Computed values

optB88-vdW//r²SCAN+rVV10 gives the reaction Mo(CO)6 → Mo(CO)5* + CO at a full inhibitor layer of methanesulfonic acid (bound by MeSO3H + OH* → CH3SO3* + H2O; 3.6 per nm²), less one molecule per cell, on amorphous Al<sub>2</sub>O<sub>3</sub> film surface with an areal OH density of 7.2/nm² (1.11 nm² surface unit cell) (remark: not checked against measurements; from a constrained structure, not a true saddle; one patch of a glass that a learned potential made; the slab has a lower form) a transition-state energy referenced to the reactants at infinite separation of 0.92 eV and an activation barrier from the adsorbed state of 1.76 eV.
r²SCAN with semicore states gives an O atom (bonded to 2 In and 2 Zn at 1.91 to 2.36 Å) in amorphous InGaZnO_x (In/Ga/Zn molar ratio 2/1/3) (no defects, quench #1) (remark: such values missed their lab check; a learned potential made the glass; the sign means little, as η is near 1) a nuclear quadrupole coupling constant C_Q of ¹⁷O of -1.94 MHz.
HSE06-D3//r²SCAN+rVV10 predicts that F<sub>2</sub> adsorbed on hydroxylated m-HfO<sub>2</sub>(-111), 2.3 terminal + 2.3 bridging OH nm⁻² (coverage 0.76 per nm², reacted: split into 2 × F (on Hf), 1 F-F bond opened) (remark: not checked against measurements; other products may be lower) has an adsorption energy with surface reaction, referenced to the gas-phase molecule (exothermic negative) of -4.51 eV.
r²SCAN+rVV10 gives a Cl atom (in ClH2OSi; bonded to Si) of the adsorbed product of the step O-SiHCl2* + H2O → O-SiHCl(OH)* + HCl (earlier: SiHCl3 binds at O-H and loses Cl as HCl) on α-cristobalite SiO<sub>2</sub>(101) surface with 4.9 single silanol groups per nm² (adsorption density 0.61 nm⁻²) (remark: the product may have lower forms) a r(Cl-Si) of 2.05 Å and a height along the surface normal, measured from the adsorbate-free slab's topmost heavy atom of 2.2 Å.